First-principles data

At the RPBE//rev-vdW-DF2 level, an adlayer of TaCp on N-terminated ε-TaN(10-11) (periodic surface cell of 1.96 square nanometres) (remark: not checked against measurements) shows a mean formation energy per adsorbate at 0.5 per nm², against Ta(s), CH4(g) and H2(g) of 5.38 eV, a mean formation energy per adsorbate at 1.0 per nm², against Ta(s), CH4(g) and H2(g) of 5.39 eV, a mean formation energy per adsorbate at 1.5 per nm², against Ta(s), CH4(g) and H2(g) of 5.45 eV, a mean formation energy per adsorbate at 2.0 per nm², against Ta(s), CH4(g) and H2(g) of 5.47 eV, a mean formation energy per adsorbate at 2.6 per nm², against Ta(s), CH4(g) and H2(g) of 5.59 eV and a mean formation energy per adsorbate at 3.1 per nm², against Ta(s), CH4(g) and H2(g) of 5.67 eV.

According to DFT (r2SCAN), HfO2 + 6.25 at.% Sn (cation basis), orthorhombic Pbca, antipolar (relaxed lattice parameters and positions (zero stress), one Hf30Sn2O64 SQS, no configurational averaging) (remark: not checked against measurements) has an energy relative to the polar o-phase (Pca2_1) of -14.0 meV per formula unit.

At the scalar-relativistic LDA level, a single gas-phase pair of neutral Sn and Ta atoms (head-on approach along the lowest potential curve found, at the stated c.m. energy) (remark: not checked against measurements; lacks spin-orbit coupling, which matters here) shows an internuclear separation at closest approach for E = 1 eV of 1.965 Å, an internuclear separation at closest approach for E = 3 eV of 1.893 Å, an internuclear separation at closest approach for E = 10 eV of 1.732 Å, an internuclear separation at closest approach for E = 30 eV of 1.509 Å and an internuclear separation at closest approach for E = 100 eV of 1.232 Å.

According to PBEsol ΔSCF on r²SCAN geometries, the H_i-O_i complex in cubic Y2O3 (charge +1, atom: O with 1 O at 1.48 Å and 3 Y at 2.21 to 2.35 Å, bonded to the defect's own O) (remark: such values missed their lab check) has an O 1s core-level binding energy shift from the defect-free crystal of 2.90 eV.

At the transition-state theory on r²SCAN+rVV10 level, MoCl5 adsorbed on a full inhibitor layer of trichloro(propyl)silane (bound by Si(nPr)Cl3 → SiC3H7* + 3 Cl*; 1.3 per nm²), less one molecule per cell, on W(110) (clean surface) (1.48 nm² periodic slab model) (remark: not checked against measurements; the inhibitors move aside, over an unknown barrier; with estimated vibrations) shows an Arrhenius activation energy of molecular desorption at 400 °C of 6.65 eV, a log₁₀ of the Arrhenius prefactor for desorption of the intact molecule, in s⁻¹, at 400 °C of 18.7, a log10 of the first-order rate constant for molecular desorption in s⁻¹ at 250 °C of -45.5, a log10 of the first-order rate constant for molecular desorption in s⁻¹ at 400 °C of -31.1 and a log10 of the first-order rate constant for molecular desorption in s⁻¹ at 550 °C of -22.1.

According to HSE06 ΔSCF on r²SCAN+rVV10 geometries, a C atom (bonded to 3 H and C; one of 2 alike) of intact adsorbed acetylacetone (enol) on bare GaAs(110) (coverage 0.74 per nm²) (remark: its lab check passed, but had no case like this) has a C 1s binding energy (referenced to the vacuum level of the adsorbate-free surface, calibrated to one measured line) of 290.49 eV.

At the harmonic transition-state theory on r²SCAN+rVV10//rev-vdW-DF2 level, AlH3Br(ads) + TiBr3(ads) → TiHBr3(ads) + AlH2Br(ads) on Al-terminated γ-TiAl(110) (remark: the same calculation in rev-vdW-DF2 missed its lab check on barriers; a bond is so stretched that an adsorbate may be little more than its pieces; the slab's lower magnetic state isn't used; further bonds break past the saddle) shows a log10 of the reverse rate coefficient in s⁻¹ per surface site at 300 °C, for unit coverages of the reacting species of 10.3.

According to PBEsol on rescaled r²SCAN geometries, a free-standing 0.42 nm thick (0001) film of VSi2 (space group P6222) (2 atomic layers) (remark: not checked against measurements) has an E − E_bulk per atom at 0 K of 0.862 eV/atom and an excess energy per unit nominal surface area at 0 K of 2.34 J/m^2.

At the transition-state theory with Eckart tunneling on PBE0-D3(BJ)//ωB97X-D3(BJ) level, the gas-phase reaction HfCp2Cl2 + SiH(OSiH3)3 → Hf(Si(OSiH3)3)Cp2Cl + HCl (second reactant: a molecular model of a hydride; surface modeled: silica) (remark: not checked against measurements) shows a common logarithm of the high-pressure limiting rate coefficient in cm³ molecule⁻¹ s⁻¹ at 100 °C of -41.8, a common logarithm of the high-pressure limiting rate coefficient in cm³ molecule⁻¹ s⁻¹ at 200 °C of -36.5, a common logarithm of the high-pressure limiting rate coefficient in cm³ molecule⁻¹ s⁻¹ at 300 °C of -33.0 and a common logarithm of the high-pressure limiting rate coefficient in cm³ molecule⁻¹ s⁻¹ at 400 °C of -30.5.

At the rev-vdW-DF2 level, Nb on W's site beside N on S's site in free-standing monolayer 2H-WS2 (remark: not checked against measurements) shows a formation energy when neutral (from bcc Nb, N2 gas, bcc W and α-S) of 0.78 eV.

At the LAK on r²SCAN geometries level, an O atom (neighbours Ga at 1.82 Å (which has 4 O), In at 2.07 Å (4 O), In at 2.20 Å (5 O); 2.48 Å from the defect) at interstitial H (charge -1; as H on metal; nearest metals In at 2.0 Å, In at 2.0 Å, Zn at 2.4 Å, Zn at 2.9 Å and In at 3.1 Å) in low-density a-InGaZnO4 (ρ = 5.53 g/cm³) (remark: such values missed their lab check; a learned potential made the glass; usually not the lowest form at this charge) shows a ¹⁷O C_Q of 5.61 MHz and an EFG tensor asymmetry of 0.15.

At the HSE06 on r²SCAN+rVV10 geometries level, zinc blende GaN doped with Si on 18.8% of cation sites, charge-compensated by cation vacancies on 6.25% of cation sites (relaxed lattice parameters and positions (zero stress), one Ga36Si9N48 SQS, no configurational averaging) (remark: this method missed its lab check) shows a computed band-gap energy (counting any defect levels) of 2.49 eV.

According to DFT (r2SCAN), a Zn atom (neighbours O at 1.90, 1.93, 2.10 and 2.19 Å; nearest metal Zn at 2.66 Å; 3.9 Å from the defect) at interstitial H (charge +1; as a hydroxyl; nearest metals Zn at 2.5 Å, In at 2.5 Å, Zn at 2.8 Å, In at 2.8 Å and Zn at 2.8 Å) in amorphous In-Ga-Zn oxide (In:Ga:Zn = 1:3:6) (remark: not checked against measurements; a learned potential made the glass; without the cell's charged background, about 0.2 eV higher per unit of positive charge; with the core hole its sign may differ) has a Zn 1s XPS binding energy shift (initial-state approximation) referenced to the mean of all Zn sites in the defect-free film of 0.70 eV and an initial-state Zn 1s core-level binding energy shift relative to the same atom in the defect-free structure of 0.82 eV.

At the r²SCAN+rVV10 level, a freestanding HfO2 membrane with (011) faces and 8 cation layers, derived from the polar oIII polymorph (Pca2_1) (polar axis [001], clean surfaces, cell relaxed in plane, unrelaxed areas, surfaces named by the polarization before relaxation) (remark: this method missed its lab check; the film left that phase as it relaxed, and what it became depends on the search) shows a Δd_1,2/d_bulk (cation layers counted from the positive-polarization face) of -38.7 %, a Δd_2,3/d_bulk (cation layers counted from the positive-polarization face) of 46.1 %, a Δd_3,4/d_bulk (cation layers counted from the positive-polarization face) of -31.8 %, a Δd_4,5/d_bulk (cation layers counted from the positive-polarization face) of 42.4 %, a Δd_5,6/d_bulk (cation layers counted from the positive-polarization face) of -31.8 % and a Δd_6,7/d_bulk (cation layers counted from the positive-polarization face) of 46.1 %.

According to r²SCAN+rVV10, a freestanding ZrO2 membrane with (100) faces and 6 cation layers, derived from the polar oIII polymorph (Pca2_1) (unpassivated film, lattice optimized in the film plane, pre-relaxation areas, c is the polar axis) (remark: not checked against measurements; the film left that phase as it relaxed, and what it became depends on the search) has a surface excess energy per unit area relative to the parent crystal, averaged over both sides of 1.365 J/m^2, a total energy relative to the bulk m-phase (P21/c) of 400.2 meV per cation and an abs(E_vac(top face) − E_vac(bottom face)) of 0.00 eV.

According to DFT (r2SCAN), the Σ5 (310)[001] symmetric tilt coincidence-site-lattice boundary in CsCl-type NiAl with Mg occupying the Al site (segregation site: most open Al, boundary area per solute atom = 0.78 nm²) (remark: not checked against measurements) has an impurity segregation energy with respect to a substitutional lattice site in bulk NiAl (negative if bound) of -0.38 eV.